Calculated properties

compound  system  functional  remark  mean energy Ed − Ev of the W-derived d level within the conduction band [eV]  E_min − E_VBM for the W d level in the conduction band [eV]  upper edge of the tungsten d resonance in the conduction band with respect to the valence-band maximum [eV]  fractional occupancy f of the W d resonance in the conduction band [%]  fraction of the conduction-band W d level localized on W [%]
cubic SrTiO3 (Pm-3m) with W on 12.5% of the Ti sites (2.1×10²¹ cm⁻³)  periodic array of neutral dopants, at the undoped r2SCAN lattice, no spin-orbit coupling  LAK on r2SCAN geometries  not checked against measurements  3.28  2.89  3.70  23  39